Calculated properties

Task: estimate the HSE06, of the electrons alone, at long wavelengths result for α-PbO2-type germanium dioxide.
Answer: birefringence 0.046 and optical index n 1.981
Experimentally, GeO2 (hexagonal, P3121) has a size of the birefringence of 0.04. Experimentally, GeO2 (quartz, P3121) has a refractive index of 1.735.

Q: What does r²SCAN, of the electrons alone, at long wavelengths give for NaSnBr3 in R3c?
A: The birefringence is 0.000 and the optical index n is 2.030.

Task: estimate the r²SCAN, of the electrons alone, at long wavelengths result for SrHfO3 in Pnma.
Answer: birefringence 0.009 and optical index n 2.020

Q: What does r²SCANh, of the electrons alone, at long wavelengths give for bismuth oxide (Bi2O3) in P6_3mc?
A: The birefringence is 0.017 and the optical index n is 2.580.
Measurements on Bi2O3 (P21/c) find a refractive index of 2.48 (at 580 nm).

Q: What does r²SCAN+U, of the electrons alone, at long wavelengths give for V5Nb3O20 in P4?
A: The birefringence is 0.359 and the optical index n is 2.273.

Q: What does r²SCAN, of the electrons alone, at long wavelengths give for Zr3Sm2O9 in C2?
A: The birefringence is 0.041 and the optical index n is 2.132.

Task: estimate the r²SCAN, of the electrons alone, at long wavelengths result for Zn3SiO5 in P2_1.
Answer: birefringence 0.026 and optical index n 1.790

Q: What does HSEsol, of the electrons alone, at long wavelengths give for HfBaN2 in P4/nmm?
A: The birefringence is 0.042 and the optical index n is 2.472.

Task: estimate the r²SCAN, of the electrons alone, at long wavelengths result for Ba2MoO5 in P212121.
Answer: birefringence 0.071 and optical index n 2.077

Task: estimate the r²SCAN, of the electrons alone, at long wavelengths result for W4Se5S3 in R3m.
Answer: birefringence 1.296 and optical index n 3.374

Task: estimate the r²SCAN+U, of the electrons alone, at long wavelengths result for V4Ga2O13 in C2/m.
Answer: birefringence 0.298 and optical index n 2.354

Task: estimate the r²SCAN, of the electrons alone, at long wavelengths result for wurtzite lithium bromide.
Answer: birefringence 0.009 and optical index n 1.629
Measurements on LiBr (NaCl type, Fm-3m) find a refractive index of 1.784 (at 589 nm, 291 K).

Q: What does HSE06, on the structure from r²SCAN, of the electrons alone, at long wavelengths give for Ru2SrO6 in P-31m?
A: The birefringence is 0.974 and the optical index n is 2.522.

Q: What does HSE06, on the structure from r²SCAN, of the electrons alone, at long wavelengths give for IrSc6O12 in R-3?
A: The birefringence is 0.061 and the optical index n is 2.288.

Q: What does HSE06, of the electrons alone, at long wavelengths give for MoTa2TiSr2O12 in P3?
A: The birefringence is 0.318 and the optical index n is 1.934.

Task: estimate the r²SCAN, of the electrons alone, at long wavelengths result for hafnium titanate (HfTiO4) in I4_1/a.
Answer: birefringence 0.178 and optical index n 2.307
Experiment gives HfTiO4 (orthorhombic, Pbcn) a refractive index of 2.2 (film, at 550 nm, annealed, XPS Hf:Ti 0.38:0.62).

Task: estimate the r²SCAN, of the electrons alone, at long wavelengths result for In3CdAsSe4 in C222_1.
Answer: birefringence 0.083 and optical index n 2.764

Task: estimate the r²SCANh, of the electrons alone, at long wavelengths result for Zn2I5Cl in C2.
Answer: birefringence 0.613 and optical index n 2.009

Q: What does r²SCAN, of the electrons alone, at long wavelengths give for sodium lutetium fluoride (NaLuF4) in P4/nbm?
A: The birefringence is 0.063 and the optical index n is 1.479.

Task: estimate the r²SCAN, of the electrons alone, at long wavelengths result for aluminum orthoborate (AlBO3) in Cc.
Answer: birefringence 0.022 and optical index n 1.625

Task: estimate the r²SCANh, of the electrons alone, at long wavelengths result for SnCu2SiS4 in P3_121.
Answer: birefringence 0.120 and optical index n 2.713

Q: What does PBE0, of the electrons alone, at long wavelengths give for TaLuRa2O6 in P-3m1?
A: The birefringence is 0.004 and the optical index n is 2.002.

Q: What does r²SCAN+U, of the electrons alone, at long wavelengths give for delafossite copper scandium oxide in R-3m?
A: The birefringence is 0.142 and the optical index n is 2.240.

Q: What does r²SCANh, of the electrons alone, at long wavelengths give for AlZnON in I4_1md?
A: The birefringence is 0.048 and the optical index n is 2.135.